DFT results

lone Hf adatom on the bare (010) face of NiSi (space group No. 62 in the Pnma setting, b shortest); r²SCAN+rVV10 (remark: a lower site may have been missed; the adatom is metastable, as it's lower once it enters or rearranges the surface; the thin slab distorts; the surface is metastable, as it has a lower form); adatom–Si bond length (shortest) at the most stable site 2.59 Å; height above the topmost atom of the clean surface at the most stable adsorption site 0.92 Å; Bader charge at the lowest-energy site 1.46 e; unsigned Hirshfeld spin moment of the adatom in its ground-state adsorption site 0.00 μ_B